Calculations on AlAs2Ga2P (Cm) with HISS (remark: doubtful: it includes the strain energy of another functional's geometry) yield a Ga2AlP3–Ga2AlAs3 mixing energy (Cmc21 endmembers as reference) of 6.818 meV per atom.